DFT results

When Ag2 Pt2 Sc1 Y1 (Pm) is calculated with DFT-r2SCAN, the electronic density of states near the Fermi level (within about 0.4 eV) is 0.470 states/eV per atom and the E_mix (ref. YPtAg and ScPtAg, both Cmcm) is 19.43 meV per atom. When substitutional silver on the zinc site (next to 1 W, 5 Zn and 8 Zr) in W1 Zn3 Zr4 (P4/mmm) (1 in every 12 substituted) is calculated with DFT-HSE06, the electronic density of states near the Fermi level (within about 0.4 eV) is 0.571 states/eV per atom. We ran DFT-r2SCAN on Nb2NiSi2 (Immm) and found that its electronic density of states near the Fermi level (within about 0.4 eV) is 0.317 states/eV per atom. We ran MGGAC on Au5Ag2Al (Pbam) and found that its electronic density of states near the Fermi level (within about 0.4 eV) is 0.238 states/eV per atom.